Calculated properties

According to WC, HfFe5 (F-43m) (-2% biaxial strain in the (001) plane) has a net magnetization of 1.58 μB per atom.

According to BLYP+SOC, IrMn (P4/mmm, No. 123) has a net magnetization of 0.00 μB per atom.

At the r2SCAN level, PuTl3 (Pm-3m) (+4.5% biaxial strain in the (111) plane) shows a net magnetization of 0.00 μB per atom.

At the PBEsol level, rhombohedral vanadium sesquioxide (biaxially strained by -1% in the (112̄0) plane) shows a net magnetization of 0.43 μB per atom.

According to PBEsol, MnFe₅CoGe (P2/m, No. 10) has a net magnetization of 1.70 μB per atom.

At the LDA+U level, NiTa2Cl12 (P-1) shows a net magnetization of 0.13 μB per atom.

According to WC, AgMnSnSe4 (Imma) has a net magnetization of 0.36 μB per atom.

According to PBEsol, CsCr₅Se₈ (C2/m, No. 12) (P = 0.5 GPa) has a net magnetization of 1.07 μB per atom.